Formula & Space group & Functional & Result \\
\hline
Sc$_{6}$Pd$_{5}$Sn & Cmmm, orthorhombic & r2SCAN & ρ × λ (worst axis) 15.1 ×10⁻¹⁶ Ω m² \\
CsH$_{5}$P$_{2}$O$_{6}$ & C2/c, monoclinic & r²SCAN shifted to the HSE06 gap & refractive index n$_{b}$ at 589 nm 1.52; index of refraction at 589 nm along a principal axis tilted 41° from a 1.53; n(589 nm) at 12° from c 1.56 \\
RhSnIrO6 & P42nm & r2SCAN & magnetic moment 0.00 μ_B/atom \\
Ca$_{2}$RhPd$_{3}$Ga$_{4}$ & P-4m2, tetragonal & r2SCAN & number of 4d electrons per rhodium atom in filled states 8.5; mean energy of the filled rhodium 4d states measured from the Fermi level -2.42 eV; number of 4d electrons per palladium atom in filled states 9.3; mean energy of the filled palladium 4d states measured from the Fermi level -3.63 eV; number of 4s electrons per gallium atom in filled states 1.3; mean energy of the filled gallium 4s states measured from the Fermi level -6.63 eV \\
Mn2Fe3Nb(PO4)6 & R3 & r²SCAN+U & magnetic moment 0.14 μ_B/atom \\
C$_{10}$H$_{16}$ClN$_{3}$O$_{3}$ & P-1, triclinic & r²SCAN+rVV10 & mean Bader charge on carbon atoms 0.20 e; mean Bader charge on hydrogen atoms 0.20 e; mean Bader charge on oxygen atoms -0.78 e; mean Bader charge on nitrogen atoms -0.69 e; mean Bader charge on chlorine atoms -0.76 e \\
K$_{2}$Ca$_{2}$BiP & P4mm, tetragonal & r²SCAN+rVV10 shifted to the HSE06 gap & calculated optical absorption onset relative to E$_{g}$ 0.14 eV; direct optical absorption onset E$_{onset}$ at 10 μm⁻¹ 2.53 eV; direct contribution to the absorption coefficient at 589 nm 2.1 per μm; theoretical maximum power conversion efficiency of a 0.5 μm thick solar cell from direct absorption 23.7 % \\
MgAg$_{2}$Sn & P4/mmm, tetragonal & r2SCAN & C$_{11}$ 75.2 GPa; C$_{12}$ 65.9 GPa; C$_{13}$ 68.5 GPa; C$_{33}$ 101 GPa; C$_{44}$ 38.7 GPa; C$_{66}$ 14.8 GPa \\
Nb$_{2}$AuAl$_{3}$ & P6$_{3}$/mmc, hexagonal & r2SCAN & C$_{abs}$/V of a small sphere in water (400–700 nm) 12 μm²/μm³; C$_{abs}$/V of a small sphere in water (700–1350 nm) 4.4 μm²/μm³ \\
K2CaSn2S4 & C2/m & r²SCAN+rVV10 & conduction-band effective mass 0.49 m₀ \\
Mg$_{3}$ZrCd$_{4}$ & P4/mmm, tetragonal & r2SCAN & DOS at E$_{F}$ 0.35 per eV per atom \\
Sc$_{6}$Ni$_{5}$Ge & Cmmm, orthorhombic & r2SCAN & spectral position of the reflectivity minimum 660 nm; reflectance at the dip minimum 34 % \\